hybrid DFT (HSE06) predicts that Pb2ZnH6 (I4/mmm) has a theoretical bandgap of 0.00 eV.
DFT-PBEsol gives SrCaAsCl (Pmmm) a ρ of 3.588 g/cm^3, an average distance from each atom to its closest neighbor of 2.888 Å, a length of lattice vector a of 4.354 Å, a unit-cell edge length b of 4.380 Å, a c of 5.777 Å and a mean distance between the chlorine site and the 4 closest atoms of 2.988 Å.
PET-OMAD-S (machine-learned potential) gives Pt4Au3Ag2Sn3 (P-3m1) (under 9 GPa) an average volume per atom of 16.4 Å³/atom.
PET-OMat-S (machine-learned potential) predicts that a two-dimensional crystal of NiCl2 (+1.2% in-plane biaxial strain) has a strain energy of 2.053 meV atom⁻¹ and an avg. in-plane σ2D (tension > 0) of 0.763 N/m.
MACE-MPA-0 (machine-learned potential) gives GeSi2N4 (Pm) an average volume per atom of 11.2 Å³/atom.
PET-OMAD-S (machine-learned potential) predicts that B3PAsSb (P3m1) has a Voigt–Reuss–Hill shear modulus of 93.97 GPa, a polycrystalline Young's modulus (Hill) of 227.4 GPa, an elastic constant C11 of 263.5 GPa, an elastic constant C12 of 66.94 GPa, an elastic constant C13 of 55.58 GPa and an elastic constant C33 of 292.2 GPa.
SevenNet-0 (machine-learned potential) gives Sn3Si2GeSe12 (P1) a Voigt–Reuss–Hill shear modulus of 8.10 GPa, a polycrystalline Young's modulus (Hill) of 21.14 GPa, an isotropic Poisson ratio (VRH) of 0.305, a polycrystalline P-wave velocity of 2.564 km/s, a polycrystalline shear wave velocity of 1.358 km/s and an elastic-constant Debye temperature TD of 145.3 K.
DFT-PBE gives InGaZnO4 (R3m) (under uniaxial strain of +1.5% in the [1-100] direction, other dimensions fixed) a strain energy of 1.715 meV atom⁻¹ and a uniaxial stress σ (positive in tension) of 3.346 GPa.